EuGe2-type calcium disilicide (#164), (11-20) slab, t<sub>film</sub> = 7.8 Å
functional: PBE
specific surface energy: 0.8 J/m^2

4H-silicon carbide, (10-10) slab, 8.0 Å film with H-terminated surfaces
functional: PBE
ionization potential (IP): 5.0 eV